Cs2Hg3PbBi4 (P4mm) by r²SCAN+rVV10 => net magnetization 0.00 Bohr magnetons per atom
CaLa3P2Te2 (R-3m) by DFT-r2SCAN => net magnetization 0.00 Bohr magnetons per atom
Li3PH2 (Pmc21) by r²SCAN+rVV10 => net magnetization 0.00 Bohr magnetons per atom
RbGaSe2 (C2/m) by DFT-r2SCAN => net magnetization 0.00 Bohr magnetons per atom
Tl3In3TeS2 (P31m) by DFT-r2SCAN => net magnetization 0.00 Bohr magnetons per atom
CsTlTe (R3m) by r²SCAN+rVV10 => net magnetization 0.00 Bohr magnetons per atom
Li4Zn2Te3Se (Fmm2) by DFT-HSE06 => net magnetization 0.00 Bohr magnetons per atom
AcGeTe4 (Pmn21) by r²SCAN+D4 => net magnetization 0.00 Bohr magnetons per atom
Eu3SiO5 (P4/ncc) by DFT-r2SCAN => net magnetization 2.33 Bohr magnetons per atom; vs measured: saturation moment per atom 2.23 μB (0 K)
potassium pentafluorotellurate (Pbcm) by DFT-r2SCAN => net magnetization 0.00 Bohr magnetons per atom
KHfS2 (R-3m) by DFT-PBE => net magnetization 0.00 Bohr magnetons per atom
YPdP (P63/mmc) by DFT-r2SCAN => net magnetization 0.00 Bohr magnetons per atom